Formula	System	Theory	Remark	Initial-state chemical shift of the O 1s binding energy from its mean in the defect-free film [eV]	O 1s binding energy shift without final-state effects, relative to the same atom in the absence of the defect [eV]
InGaZnO4 in the amorphous phase	O atom (bonded to 1 In, 1 Ga and 2 Zn; 3.32 Å from the defect) at an O vacancy holding one H (charge -1; as H on metal; the missing O was bonded to 3 In and 1 Zn; nearest metals Zn at 1.6 Å, In at 1.9 Å, In at 2.4 Å, In at 2.4 Å and Ga at 3.5 Å)	DFT-r2SCAN	not checked against measurements; a learned potential made the glass; metals trap two of the electrons, and in HSE06 such forms are almost never as stable as charge +1; without the cell's charged background, about 0.2 eV higher per unit of positive charge; with the core hole its sign may differ	0.79	0.12